Calculated properties

compound, symmetry, functional, "V_MLIP (MLIP-relaxed geometry, not DFT-relaxed) [Å³/atom]", "E_f (MLIP energy and geometry, not DFT-relaxed) [eV atom⁻¹]", "machine-learned force field energy above the hull of competing phases (MLFF-optimised geometry, not optimised by DFT) [meV/atom]"
HfAs, "Fm-3m, No. 225", "a learned potential, on a structure that the potential relaxed and DFT didn't", 19.52, -1.103, 81
ScTi3Be2Si4, "Cm, No. 8", "a learned potential, on a structure that the potential relaxed and DFT didn't", 13.86, -0.572, 51
Mg3Ir2H5, Cm, "a learned potential, on a structure that the potential relaxed and DFT didn't", 9.80, -0.378, -12
Sr2S3O11, "P1, No. 1", "a learned potential, on a structure that the potential relaxed and DFT didn't", 14.30, -2.212, 29